{"compound": "tetragonal CsInSe2", "space_group": "I-4m2", "system": "same cell size and shape as CsInTe2", "method": "HSE", "remark": "without LO-TO splitting", "maximum zone-center phonon frequency (no LO-TO splitting) [cm^-1]": 188}
{"compound": "L12 Fe3Ge", "method": "HSE", "remark": "without LO-TO splitting", "maximum zone-center phonon frequency (no LO-TO splitting) [cm^-1]": 296}
{"compound": "cubic Br6Cs2RbW", "space_group": "Fm-3m", "method": "GGA-PBEsol", "density of states within about 0.2 eV of the Fermi energy [states/eV per atom]": 1.306, "elastic constant C11 [GPa]": 44.26, "elastic constant C12 [GPa]": 3.40, "elastic constant C44 [GPa]": -0.38}
{"compound": "monoclinic Cu2SSc2SeTe2", "space_group": "C2", "method": "MACE-MPA-0+D3(BJ) (machine-learned potential)", "bulk modulus B_0 [GPa]": 62}